Simulation summary

At the r2SCAN+rVV10 level, NbPo3 (Cmcm) shows a volume of 29.4 Å³/atom.